Compound & Case & Method & Remark & log10 r (r in s⁻¹ per free site), from the gas phase at 1 Torr and 100 °C & log10 r (r in s⁻¹ per free site), from the gas phase at 1 Torr and 200 °C & log10 r (r in s⁻¹ per free site), from the gas phase at 1 Torr and 300 °C & log10 r (r in s⁻¹ per free site), from the gas phase at 1 Torr and 400 °C & Base-10 logarithm of the rate constant (s⁻¹) at 100 °C, with the adsorbed state as the initial state & Base-10 logarithm of the rate constant (s⁻¹) at 200 °C, with the adsorbed state as the initial state \\
\hline
hydroxylated α-cristobalite SiO$_2$(101) with 4.9 single silanols per nm² & reaction O-H* + Si(nPr)Cl3 → O-SiCl3* + C3H8 (first ligand exchange), slab model with a 1.63 nm² lateral cell & transition-state theory on HSE06-D3(BJ)//r2SCAN+rVV10 & r2SCAN+rVV10 missed its lab check on barriers & -18.2 & -14.6 & -12.2 & -10.5 & -13.7 & -8.4 \\